{"compound": "LuAgTe2", "space_group": "P3m1", "method": "r2SCANh", "remark": "without LO-TO splitting", "highest zone-center phonon [cm-1]": 161}
{"compound": "Cd3Al2Ge3O12 garnet", "method": "r2SCAN meta-GGA", "remark": "without LO-TO splitting", "highest zone-center phonon [cm-1]": 850}
{"compound": "Bi3AlO6", "space_group": "Cmc21", "method": "r2SCANh", "remark": "without LO-TO splitting", "highest zone-center phonon [cm-1]": 767}
{"compound": "Ca3Ta2O8", "space_group": "I41/a", "method": "r2SCAN meta-GGA", "remark": "without LO-TO splitting", "highest zone-center phonon [cm-1]": 840}
{"compound": "Sr2La2O5", "space_group": "Cmce", "method": "HSE06 hybrid DFT", "remark": "without LO-TO splitting", "highest zone-center phonon [cm-1]": 525}
{"compound": "ZrMoO5", "space_group": "C2/c", "method": "HSE06 hybrid DFT", "remark": "without LO-TO splitting", "highest zone-center phonon [cm-1]": 1008}
{"compound": "BaTa6O16", "space_group": "Amm2", "method": "r2SCANh", "remark": "without LO-TO splitting", "highest zone-center phonon [cm-1]": 908}
{"compound": "ZnAlAsS", "space_group": "R3m", "method": "r2SCANh", "remark": "without LO-TO splitting", "highest zone-center phonon [cm-1]": 413}